Computed values

- TiFe4Si3 (P4/mmm, no. 123), ε_biax = +2% in the (001) plane, all other strains zero: v2-sregTM electronic density of states near the Fermi level (within about 0.2 eV) 0.163 states/eV per atom